Computed values

WOI2(a) → WI2(a) + O(a) on the Si-terminated (112) face of the tetragonal polymorph of WSi2; RPBE//rev-vdW-DF2 (remark: this method puts whole depositions too far uphill; the surface itself rearranges); ΔE_r (each adsorbed species calculated separately) -0.63 eV
dried non-crystalline SiO2 with strained, surface-exposed Si and free OH at an areal density of 1.4 nm⁻², C atom (bonded to H and 2 C; C-C 1.37 to 1.44 Å) of intact adsorbed pyrrole, areal coverage of 0.69 per square nanometer; PBEsol ΔSCF on r2SCAN+rVV10 geometries (remark: its lab check passed, but had no case like this; one small patch, and a learned potential made the glass; the surface is metastable, as it has a lower form; less sure, as electrons probably drifted into a level that the hole pulls down); C 1s XPS binding energy referred to the vacuum level of the surface before adsorption and calibrated to a single measured peak 291.56 eV
single Bi adatom on a freestanding 1T-SnS2 monolayer; dielectric-dependent range-separated hybrid r2SCAN (remark: depends on the cell's size; such values missed their lab check); acceptor level (0/-) above E_v 3.09 eV; acceptor level (0/-) below E_c 0.49 eV; vacuum-referenced (0/-1) charge transition level -4.93 eV
amorphous In-Ga-Zn oxide (In:Ga:Zn = 2:1:2), O atom (bonded to 3 Zn; 3.46 Å from the defect) at an O vacancy holding one H (charge +1; as H on metal; the missing O was bonded to 2 In and 2 Zn; nearest metals In at 2.1 Å, In at 2.3 Å, Zn at 2.5 Å, Zn at 3.1 Å and In at 3.7 Å); DFT-r2SCAN (remark: not checked against measurements; a learned potential made the glass; without the cell's charged background, about 0.2 eV higher per unit of positive charge; with the core hole its sign may differ); ΔE_B(O 1s, initial state) with respect to the pristine-film O average -0.14 eV; initial-state O 1s core-level binding energy shift relative to the same atom in the defect-free structure -0.24 eV
the gas-phase reaction HfCpCl3 + SiCl(OSiH3)3 → HfCl4 + Si(OSiH3)3(cyclo[CHCHCHCHCH]), second reactant: a molecular model of a chloride; surface modeled: silica; ωB97M-V//ωB97X-D3(BJ) (remark: not checked against measurements); enthalpy of reaction at 298 K 89.2 kJ mol⁻¹; Gibbs free energy of reaction at 100 °C and 1 bar 101.6 kJ mol⁻¹; Gibbs free energy of reaction at 200 °C and 1 bar 104.3 kJ mol⁻¹; Gibbs free energy of reaction at 300 °C and 1 bar 106.9 kJ mol⁻¹; Gibbs free energy of reaction at 400 °C and 1 bar 109.4 kJ mol⁻¹
hexagonal TlMo3Te3 (space group P6_3/m), r2SCAN-optimized geometry; r2SCAN + Boltzmann transport with a constant mean free path (remark: this method missed its lab check; without dispersion, so weakly bound layers or chains may lie too far apart; its Fermi surface is small, so slight doping could change this greatly; so anisotropic that a polycrystal's value can lie far from the mean; numerically unsure, as it hardly conducts in one direction); apparent carrier concentration from the magnitude of the mean Hall coefficient at 295 K 0.0134 ×10²² cm⁻³
amorphous In-Ga-Zn oxide (In:Ga:Zn = 4:2:3), O atom (bonded to 1 In and 2 Zn; 3.81 Å from the defect) at an O vacancy holding one H (charge +1; as H on metal; the missing O was bonded to 2 In and 2 Zn; nearest metals Zn at 1.8 Å, Zn at 1.9 Å, In at 2.0 Å, In at 2.6 Å and In at 3.7 Å); DFT-r2SCAN (remark: such values missed their lab check; a learned potential made the glass); nuclear quadrupole coupling constant C_Q of ¹⁷O 4.80 MHz; electric field gradient asymmetry parameter 0.59
breaking of the Si-O bond in Si(OH)F2-OH with HF2⁻ as the aqueous etching species, 3 added explicit waters, c(etchant) = 1 mol/L, along the associative path; DLPNO-CCSD(T)/CBS//B3LYP-D4 plus ωB97M-V/SMD solvation (remark: this method missed its lab check); Gibbs free energy of association of the separated reactants into the reactant complex at 25 °C 3.9 kJ mol⁻¹; free energy of the Si–F bond-forming transition state TS1 relative to the isolated reactants at 25 °C 19.0 kJ mol⁻¹; relative free energy ΔG of the adduct IM1 at 25 °C (separated reactants taken as zero) -4.1 kJ mol⁻¹; free energy of the second transition state (Si–O bond formation and hydrogen transfer) with respect to the isolated reactants at 25 °C 25.0 kJ mol⁻¹; free energy of intermediate 2 (an adduct) with respect to the isolated reactants at 25 °C 21.3 kJ mol⁻¹; free energy of the third transition state (Si-O bond breaking with hydrogen transfer) with respect to the isolated reactants at 25 °C 28.8 kJ mol⁻¹